DFT results

Calculations on EuGaRu (P4/nmm) with r2SCAN yield a reflectivity at 450 nm of 46 %, a reflectivity at 550 nm of 46 %, a reflectivity at 633 nm of 47 % and a reflectivity at 650 nm of 47 %.
Calculations on Ce4N2Te3 (C2/m) with r2SCAN+rVV10 yield a ΔHf of -1.80 eV per atom.
Calculations on B5Cr2Ir3 (Imm2) with r2SCAN yield a NN B–B separation of 1.75 Å, a NN Cr–B separation of 2.11 Å and a NN Ir–B separation of 2.12 Å.
With r2SCAN+U, we obtain for CoCu2O7Sr2 (P1) a 3d orbital population per Cu atom (occupied states) of 9.0, an EF-referenced center of mass of the occupied Cu 3d partial DOS of -3.06 eV, a 3d orbital population per Co atom (occupied states) of 6.9, an EF-referenced center of mass of the occupied Co 3d partial DOS of -4.80 eV, a 2p orbital population per O atom (occupied states) of 5.0 and an EF-referenced center of mass of the occupied O 2p partial DOS of -2.75 eV.
Calculations on BiCs3O8P2 (P-3m1) with r2SCAN yield a me* in the ab plane of 0.49 mₑ and an effective electron mass in the c direction of 1.3 mₑ.
Calculations on Sc2TiSnN (P4/mmm) with r2SCAN yield an interband contribution to ε2 at 3 eV of 12 and an interband contribution to ε2 at 5 eV of 9.9.
Calculations on CoFO4S (P-1) with r2SCAN+U yield a stiffness coefficient c11 of 104 GPa, a stiffness coefficient c12 of 43.8 GPa, a stiffness coefficient c13 of 25.5 GPa, a stiffness coefficient c22 of 100 GPa, a stiffness coefficient c23 of 37.2 GPa and a stiffness coefficient c33 of 137 GPa.
Calculations on Nb3NiSi3 (C2/m) with r2SCAN yield a lightness in the CIE L*a*b* color space of 76, a CIE a* of 1, a b* value of 3 and a CIELAB chroma of 3.